Computed values

1. LaMgGa3O7 (space group Cmm2): HSE calculated energy band gap 4.67 eV
2. RbAg5Se3 (space group P4/nbm): r2SCANh calculated energy band gap 0.11 eV
3. Pr3Sn (space group Pm-3m): r²SCAN modulus of rigidity (G) 25 GPa, tensile modulus 63 GPa
4. InHf3N2(10-10) surface (space group P63/mmc): RPBE E_ads(H) from RPBE -0.63 eV, E_ads(S) from RPBE -2.55 eV, difference in energy of adsorption (H minus S) at the GGA-RPBE level 1.91 eV
5. Bi2Sn3Se6 (space group R-3m): r2SCAN+rVV10 incompressibility 41 GPa
6. AcAu3Si (space group I4mm): r²SCAN density 12.82 g/cm³, decomposition energy (negative if stable) -29 meV per atom, cohesive energy per atom 4.38 eV/atom, N(EF) 0.45 per eV per atom
7. Ba3GaAs3 (space group Cmce), elements: metals: r2SCAN+rVV10 (remark: another defect is cheaper) formation energy of the most stable exchange antisite pair 3.13 eV
8. Hf2Ti3Ge4 (space group P21/c): r²SCAN density 8.70 g/cm³, decomposition energy (negative if stable) -58 meV per atom, cohesive energy per atom 5.52 eV/atom, N(EF) 0.60 per eV per atom
9. MoFe2B4(112) surface (space group Immm): r²SCAN (remark: on (112), next to B, Fe and Mo) r2SCAN final-state (FS) energy of N2 split into neighbouring adsorbates -0.35 eV
10. bismuth sulfide (space group R-3m): HSE06+D3 calculated min. direct gap 1.11 eV, density 6.90 g/cm³ [expt.: Bi2S3 (Pnma): smallest direct gap 1.7 eV (electrodeposited film); Bi2S3 (bismuthinite, Pnma): density 6.78 g/cm³ (natural mineral)]
11. HgAs2 (space group C2/m): r2SCAN+D4 net magnetic moment μ 0.00 μB per atom
12. CaLa2Te4 (space group P2/m): r2SCAN+rVV10 net magnetic moment μ 0.00 μB per atom
13. MgCdGe (space group P-62m): r²SCAN density 5.63 g/cm³, decomposition energy (negative if stable) 126 meV per atom, cohesive energy per atom 2.27 eV/atom, N(EF) 0.24 per eV per atom
14. Ca122 (space group I4/mmm): r²SCAN net magnetic moment μ 0.00 μB per atom
15. Rh31Zn (space group Pm-3m): r²SCAN net magnetic moment μ 0.00 μB per atom
16. ErCuW2O8 (space group P2/c): r²SCAN volume per atom 12.0 Å³ per atom
17. Sc5Hf5Ge6 (space group Amm2): r²SCAN incompressibility 117 GPa
18. RbSnIO6 (space group P6322): r²SCAN net magnetic moment μ 0.00 μB per atom
19. ScHf3N (space group Pmn21), dilute Ca solute: r²SCAN E_sol(Ca) 1.64 eV, Ca solution enthalpy at saturation 1.64 eV, volume change per Ca solute atom 6.6 Å³
20. TaCuSi (space group Pnma): r²SCAN volume per atom 13.8 Å³ per atom
21. orthorhombic SrSnO3 (space group Pnma): r2SCAN, without spin-orbit coupling, at 300 K electron DOS mass 0.36 m_e, valence-band DOS effective mass 3.74 m_e
22. Cd2OTe (space group I-42d), Bi on Cd's site: a hydrogen-like model (on r2SCAN's band mass) (remark: a hydrogen-like estimate) donor level below the CBM (HSE06) 0.00 eV
23. HfP2O6F2 (space group P-3m1): r2SCAN+rVV10 density 4.26 g/cm³, decomposition energy (negative if stable) -32 meV per atom, cohesive energy per atom 5.98 eV/atom
24. La2SnO (space group P4/nmm): r²SCAN volume per atom 26.7 Å³ per atom
25. MnFeCo2(112) surface (space group P4/mmm): r²SCAN specific surface energy 2.71 J/m2
26. Cu5Ga9Se16 (space group P-4m2): r²SCAN volume per atom 22.8 Å³ per atom
27. Sr3Pd2O5 (space group Immm): HSE calculated min. direct gap 1.56 eV
28. dititanium carbide (space group Fd-3m): r2SCAN+rVV10 ΔHf -0.76 eV/atom
29. AgScSe2 (space group P-3m1): r²SCAN electronic contribution to the dielectric constant from r2SCAN 10.42
30. TaFeB (space group P-62m), double counting: fixed, kelvin: 600: r2SCAN+DMFT at 600 K with a fixed double counting percentage of magnetic-ion-derived states at the poorer edge of the DMFT gap Eg, reported as 0 if Eg is zero or set by a wide band 0.00 %
31. AgAuS(100) surface (space group P21/m): the study of adsorption in HSE06 (starting from r2SCAN's structures) adsorption energy E_ads of O at the HSE06 level 2.79 eV, adsorption energy E_ads of S at the HSE06 level 1.12 eV, HSE06 adsorption energy difference ΔE_O* − ΔE_S* 1.66 eV
32. RbZnAuS2 (space group Cmme): r2SCAN+rVV10 volume per atom 24.4 Å³ per atom